DFT results

1. In₂CrTeO₈ (Cmmm), Br incorporated on the O sublattice (BrO) (next to 1 Cr), 1 in 16: r2SCANh net spin moment of the cell 5 μB, largest spin moment on one atom 2.434 μB
2. HfGe2SiO8 (Pm), Ag substituting for Si, 1 in 4: PBEsol net spin moment of the cell 1 μB, largest spin moment on one atom 0.272 μB
3. wurtzite AlN (P63mc), Ag substituting for Al, 1 in 36: HSE12s net spin moment of the cell 2 μB, largest spin moment on one atom 0.388 μB
4. NiHgF6 (R-3), neutral Hg vacancy, 32-atom cell: PBEsol+U net spin moment of the cell 2 μB, largest spin moment on one atom 0.189 μB
5. O1-NiO₂, Cu incorporated on the Ni sublattice (CuNi), 1 in 9: LAK net spin moment of the cell 1 μB, largest spin moment on one atom 0.552 μB
6. wolframite-type GaTaO₄ (P2/c), Ni incorporated on the Ga sublattice (NiGa), 25% Ni: r2SCAN net spin moment of the cell 3 μB, largest spin moment on one atom 2.017 μB
7. RbNaMg₂Bi₂ (P4mm), neutral Na vacancy defect (VNa), 24-atom cell: r2SCAN+D3(BJ)-ATM (remark: doubtful) net spin moment of the cell 0.001 μB, largest spin moment on one atom 0.000 μB
8. Sr₃Bi₂ (R3̄c), neutral H in an interstitial position (Hᵢ), 30-atom cell: r2SCAN net spin moment of the cell 1 μB, largest spin moment on one atom 0.316 μB
9. LaTaO₄ (Cmc2₁), Nb incorporated on the La sublattice (NbLa), 1 in 4: PBEsol (remark: doubtful) net spin moment of the cell 1.464 μB
10. NbVO5 (Pnma), Zr substituting for V, 1 in 4: HLE16 (remark: doubtful: the moment doesn't fit the electron count, so bands are partly filled on this k-mesh) net spin moment of the cell 0.601 μB, largest spin moment on one atom 0.251 μB
11. thortveitite-type Sc₂Ge₂O₇, Re incorporated on the Ge sublattice (ReGe), 1 in 6: r2SCAN+D3(BJ) net spin moment of the cell 1 μB, largest spin moment on one atom 0.516 μB
12. KNaOsCl₆ (P312), Pb incorporated on the Na sublattice (PbNa), 1 in 6: BEEF-vdW net spin moment of the cell 11 μB, largest spin moment on one atom 1.437 μB
13. K2TaNbO6 (Cm), Ti substituting for Nb, 1 in 4: PBEsol (remark: doubtful) net spin moment of the cell 0.439 μB, largest spin moment on one atom 0.039 μB
14. W₃MoS₄Se₂Te₂ (P3m1), P incorporated on the S sublattice (PS) (site 4 of 4), 1 in 16: r2SCAN+D3(BJ) (remark: doubtful) net spin moment of the cell 0.195 μB, largest spin moment on one atom 0.023 μB
15. LiCO2 (P21/c), N substituting for C, 1 in 8: TASK net spin moment of the cell 0.999 μB, largest spin moment on one atom 0.306 μB
16. GaAl5N5P (R3), Ge substituting for Al (site 1 of 3), 1 in 10: LDA (remark: doubtful) net spin moment of the cell 0.000 μB, largest spin moment on one atom 0.000 μB
17. In₂TiO₅ (Cmcm), neutral In vacancy defect (VIn), 48-atom cell: HLE17 (remark: doubtful) net spin moment of the cell 1 μB, largest spin moment on one atom 0.679 μB
18. tetragonal rutile VO₂, Si incorporated on the O sublattice (Si_{O}), 12.5% Si: HSE06 (remark: doubtful: the cells may differ in a second way, such as a distortion that only some of them made, so their differences needn't come from the stated change) net spin moment of the cell 8 μB, largest spin moment on one atom 1.689 μB
19. TiSi₅C₆ (R3), In incorporated on the Ti sublattice (InTi), 1 in 4: TASK net spin moment of the cell 1 μB, largest spin moment on one atom 0.140 μB
20. wolframite-type NiMoO₄ (P2/c), Cu incorporated on the Ni sublattice (CuNi), 1 in 4: r2SCAN (remark: not the ground state) net spin moment of the cell 7 μB, largest spin moment on one atom 1.649 μB
21. CrSCl (Pmmn), neutral S interstitial (Sᵢ), 24-atom cell: rVV10 net spin moment of the cell 24 μB, largest spin moment on one atom 2.796 μB
22. CsK₂Br₃ (P3̄m1), neutral Cs vacancy defect (VCs), 24-atom cell: r2SCAN net spin moment of the cell 1 μB, largest spin moment on one atom 0.113 μB
23. α-GeTe, vanadium incorporated on the Ge sublattice, 1 in 16: LDA net spin moment of the cell 3 μB, largest spin moment on one atom 2.397 μB
24. MgCrGaS₄ (Imma), As incorporated on the S sublattice (AsS) (next to 1 Cr, 2 Ga and 1 Mg), 1 in 16: r2SCAN (remark: doubtful: the moment doesn't fit the electron count, so bands are partly filled on this k-mesh) net spin moment of the cell 11.67 μB, largest spin moment on one atom 2.896 μB
25. ScTaO4 (P21), N substituting for O (site 4 of 4), 6.25% N: WC net spin moment of the cell 1 μB, largest spin moment on one atom 0.651 μB
26. Sn₃Ge₁₂Si (P3m1), neutral F in an interstitial position (Fᵢ), 48-atom cell: r2SCAN+D3(BJ)-ATM (remark: doubtful) net spin moment of the cell 0.363 μB, largest spin moment on one atom 0.033 μB
27. PNF₂ (Cmc2₁), Ge incorporated on the N sublattice (GeN), 1 in 8: SCAN+rVV10 net spin moment of the cell 1 μB, largest spin moment on one atom 0.334 μB
28. Cu₆MoO₈ (Pm3̄), neutral He in an interstitial position (Heᵢ), 30-atom cell: HISS net spin moment of the cell 16 μB, largest spin moment on one atom 1.438 μB
29. wurtzite MgTe (P6₃mc), Mo incorporated on the Mg sublattice (MoMg), 1 in 24: WC net spin moment of the cell 4 μB, largest spin moment on one atom 3.236 μB
30. CsICl₆ (R3̄m), neutral Li in an interstitial position (Liᵢ), 32-atom cell: PBEsol (remark: doubtful: the cell's symmetry or starting geometry may have kept it from a lower structure) net spin moment of the cell 1 μB, largest spin moment on one atom 0.136 μB
31. Ba₂GeAs₂ (P2₁/c), Se incorporated on the As sublattice (SeAs) (site 2 of 2), 1 in 16: r2SCAN net spin moment of the cell 1 μB, largest spin moment on one atom 0.111 μB
32. MgTl₂SnTe₄ (I4̄2m), Sb incorporated on the Sn sublattice (SbSn), 1 in 4: HSE06 net spin moment of the cell 1 μB, largest spin moment on one atom 0.143 μB